DFT results

With DFT (r2SCAN), we obtain for rhombohedral W2Y2O7 in R3m a largest atomic moment of 1.02 μB, a magnetisation of 0.00 T, a size of the spin polarisation at Fermi level of 0.00 % and a lead of parallel spins over the best other order of -12 meV per magnetic atom.
With r2SCAN+U, we obtain for monoclinic Cr2CoCaBa2F14 in C2/c (remark: the magnetic order is undecided) a largest atomic moment of 2.62 μB, a magnetisation of 0.13 T and a lead of parallel spins over the best other order of -4 meV per magnetic atom.